MoZn5 (Cmmm, #65) | r²SCAN | D(EF) 0.36 per eV per atom
Sr3Mn2Cu2Sb4 (P-3m1) | r2SCAN+rVV10 | elastic constant C11 109 GPa | elastic constant C12 33.2 GPa | elastic constant C13 27.0 GPa | elastic constant C33 79.1 GPa | elastic constant C44 32.2 GPa | elastic constant C14 4.9 GPa
Fe4InNb (F-43m, #216) | r²SCAN | indium 5p occupation number per atom 2.7 | occupied In 5p band centre relative to EF -3.63 eV
HfZr4C5 (I4/mmm) | r²SCAN | hafnium 5d density of states at the Fermi energy per eV per hafnium atom 0.069 | zirconium 4d density of states at the Fermi energy per eV per zirconium atom 0.079 | carbon 2p density of states at the Fermi energy per eV per carbon atom 0.16
Br4NaY (P2/m, #10) | r2SCAN+rVV10 | effective mass of electrons in the layer plane 0.85 m_e | density of states effective mass for electrons 3.4 m_e | Nc at room temperature 1.6e+20 per cm³ | energy offset of the second conduction band from the first 1.20 eV | hole effective mass mh* 1.6 m_e | in-plane hole effective mass 3.1 m_e
LaRh2As2 (I4/mmm) | r²SCAN | Rh–As nearest-neighbor distance 2.46 angstrom | La–As nearest-neighbor distance 3.24 angstrom
BaCeO8P2 (C2, #5) | r²SCAN | energy offset of the second conduction band from the first 0.05 eV | hole effective mass mh* 4.0 m_e | density of states effective mass of holes 5.4 m_e | hole effective density of states (Nv) at room temperature 3.2e+20 per cm³ | valence-band separation Ev1 − Ev2 0.06 eV
B2Li4MnO6 (Pnnm, #58) | r2SCAN+U | ΔE to next VB (same spin) 0.53 eV
Ba3Hf2O9Y (P-3m1, #164) | r²SCAN | volume magnetization μ0M 0.050 T | spin polarization at the Fermi level -93 %
AlLa2Zn2 (C2/m, #12) | r²SCAN | elastic constant C44 40.7 GPa | elastic constant C55 8.3 GPa | elastic constant C66 24.6 GPa | elastic constant C15 -5.9 GPa | elastic constant C25 0.8 GPa | elastic constant C35 -1.0 GPa
FePt5 (Amm2) | r²SCAN | average QTAIM charge of Fe 0.95 e | average QTAIM charge of Pt -0.19 e
Y4Pt2Ag (R-3m) | r²SCAN | shear modulus μ 25.4 GPa | Young's modulus of elasticity 69.5 GPa | ν 0.37 | calculated density 8.35 g/cm³ | bulk modulus −V(∂P/∂V) 85.9 GPa | universal anisotropic index 0.64